{"formula": "Co2Pt3Ni", "sg": "C2/m", "case": "-1.5% biaxial strain in the (001) plane, other dimensions held", "xc": "DFT-PBEsol", "net magnetic moment μ [Bohr magnetons per atom]": 0.9}
{"formula": "Cs2DyCuCl6", "sg": "Fm-3m", "xc": "DFT-HSE06", "net magnetic moment μ [Bohr magnetons per atom]": 0.5}
{"formula": "RbCuAlN2", "sg": "P-4m2", "case": "+1% biaxial strain in the (001) plane", "xc": "HSEsol", "net magnetic moment μ [Bohr magnetons per atom]": 0.2}
{"formula": "HgCr4O7", "sg": "C2/c", "xc": "DFT-r2SCAN", "net magnetic moment μ [Bohr magnetons per atom]": 1.0}
{"formula": "Fe2Cr2O7", "sg": "C2/m", "xc": "PBE+U", "net magnetic moment μ [Bohr magnetons per atom]": 1.3}
{"formula": "CaNiOS", "sg": "Pmmm", "xc": "DFT-PBE", "net magnetic moment μ [Bohr magnetons per atom]": 0.2}
{"formula": "NiFeTiO5", "sg": "Amm2", "xc": "DFT-HSE06", "net magnetic moment μ [Bohr magnetons per atom]": 0.0}
{"formula": "Mn2TlIn3O8", "sg": "R3m", "xc": "DFT-r2SCAN", "net magnetic moment μ [Bohr magnetons per atom]": 0.0}
{"formula": "Li2VSe2", "sg": "P-4m2", "xc": "DFT-r2SCAN", "net magnetic moment μ [Bohr magnetons per atom]": 0.6}
{"formula": "SnReS4", "sg": "P3m1", "xc": "r²SCAN+rVV10", "net magnetic moment μ [Bohr magnetons per atom]": 0.2}
{"formula": "RuCo3Si4", "sg": "R3", "case": "+2% biaxial strain in the (0001) plane", "xc": "r²SCAN+rVV10", "net magnetic moment μ [Bohr magnetons per atom]": 0.3}
{"formula": "CoMgCr4O8", "sg": "F-43m", "xc": "mBJ", "remark": "not the ground state", "net magnetic moment μ [Bohr magnetons per atom]": 1.1}
{"formula": "GaVS2Se2", "sg": "P-4m2", "case": "-4.5% biaxial strain in the (001) plane, other dimensions held", "xc": "PBE+D3(BJ)", "net magnetic moment μ [Bohr magnetons per atom]": 0.2}
{"formula": "Sr6FeNi3O12", "sg": "R32", "xc": "DFT-r2SCAN", "net magnetic moment μ [Bohr magnetons per atom]": 0.3}
{"formula": "NiAs-type chromium(II) telluride", "sg": "P6_3/mmc", "case": "spins ferromagnetic", "expt.": "CrTe (P63/mmc): saturation moment per atom 1.2 μB", "xc": "DFT (LDA)", "net magnetic moment μ [Bohr magnetons per atom]": 1.9}
{"formula": "MnFeNi2", "sg": "Pmmm", "case": "+1.5% biaxial strain in the (010) plane, other dimensions held", "xc": "DFT-PBEsol", "net magnetic moment μ [Bohr magnetons per atom]": 0.0}
{"formula": "HfNb2CrC4", "sg": "R3m", "xc": "optB88-vdW", "net magnetic moment μ [Bohr magnetons per atom]": 0.2}
{"formula": "VSn4S9Se", "sg": "P3m1", "case": "+2.4% biaxial strain in the (0001) plane", "xc": "DFT-r2SCAN", "net magnetic moment μ [Bohr magnetons per atom]": 0.1}
{"formula": "Mn2PtNi5", "sg": "P4/mmm", "xc": "DFT-PBEsol", "net magnetic moment μ [Bohr magnetons per atom]": 1.2}
{"formula": "KSi3VO9", "sg": "P-6c2", "xc": "DFT-r2SCAN", "net magnetic moment μ [Bohr magnetons per atom]": 0.0}
{"formula": "Fe2Co2Pd3Ni", "sg": "P2/m", "xc": "DFT-r2SCAN", "net magnetic moment μ [Bohr magnetons per atom]": 1.5}
{"formula": "ilmenite-type MnNiO3", "sg": "R-3", "case": "+4.5% uniaxial strain along [1-100]", "expt.": "unstrained MnNiO3 (ilmenite, R-3): saturation moment per atom 0.14 μB (approximate, per formula unit)", "xc": "PW91", "remark": "not the ground state", "net magnetic moment μ [Bohr magnetons per atom]": 1.0}
{"formula": "LaCrTeO6", "sg": "P-31c", "xc": "PBE+U", "net magnetic moment μ [Bohr magnetons per atom]": 0.3}
{"formula": "Re3Fe3Pt2", "sg": "Amm2", "xc": "DFT-PBEsol", "net magnetic moment μ [Bohr magnetons per atom]": 0.4}